At the rSCAN level, rock-salt sodium bromide (Fm-3m, cubic) (uniaxial strain ε = +1% along [110]) shows a hole mass (harmonic mean over directions) of 1.161 m_e.

According to r2SCAN+rVV10, PbMgCd2TeSSe2 (P1, triclinic) (remark: doubtful) has a hole mass (harmonic mean over directions) of 0.729 m_e.

At the r2SCAN meta-GGA level, LiTlHfF6 (P312) shows a hole mass (harmonic mean over directions) of 1.415 m_e.

At the r2SCAN meta-GGA level, Pb4ZnS3Se2 (R3m, rhombohedral) shows a hole mass (harmonic mean over directions) of 0.531 m_e.

According to AM05, Cu4TiTe2S2 (Fmm2, orthorhombic) (remark: doubtful) has a hole mass (harmonic mean over directions) of 1.019 m_e.

At the DFT (PBEsol) level, Mg2Cd3Se2S3 (Cm) shows a hole mass (harmonic mean over directions) of 0.405 m_e, a shear modulus (Hill average) of 16.62 GPa, a Young's modulus (Hill average) of 45.32 GPa, a highest zone-centre vibration of the computed cell of 338.5 cm⁻¹, an energy of mixing from Mg2Cd3Se5 and Mg2Cd3S5 in the Cm structure of 2.949 meV/atom and a Poisson's ratio (Hill average) of 0.364.

According to r2SCAN+rVV10, CaPbCdO2Br2 (Cm, monoclinic) (remark: doubtful) has a hole mass (harmonic mean over directions) of 1.663 m_e.

According to optB86b-vdW, As2ZrO5 (Cmc21, orthorhombic) has a hole mass (harmonic mean over directions) of 1.810 m_e.

At the TASK level, scandium aluminate (P21/m, monoclinic) (remark: doubtful) shows a hole mass (harmonic mean over directions) of 2.377 m_e.

According to AM05, InAl4P3Sb2 (R3m, rhombohedral) has a hole mass (harmonic mean over directions) of 0.227 m_e.

According to v2-sregTM, BiSbAlS4I (Cm, monoclinic) (remark: doubtful) has a hole mass (harmonic mean over directions) of 0.832 m_e.

According to DFT (PBEsol), Ca2ScIO6 (R3, rhombohedral) (remark: doubtful) has a hole mass (harmonic mean over directions) of 1.337 m_e.

According to mBEEF, KLiBe2Sb2 (P-3m1, trigonal) has a hole mass (harmonic mean over directions) of 0.304 m_e.

At the r2SCAN+D3(BJ) level, Sc3HF2Br3I3 (Cm, monoclinic) (remark: doubtful) shows a hole mass (harmonic mean over directions) of 0.674 m_e.

At the LMBJ level, CsMgAs (P4/nmm, tetragonal) (remark: doubtful) shows a hole mass (harmonic mean over directions) of 0.900 m_e.

According to DFT (PBEsol), K4H4TeSSe2 (Cm, monoclinic) has a hole mass (harmonic mean over directions) of 0.812 m_e, a shear modulus (Hill average) of 5.17 GPa, a Young's modulus (Hill average) of 13.72 GPa, a Poisson's ratio (Hill average) of 0.326 and a longitudinal speed of sound in a polycrystal of 2.779 km/s.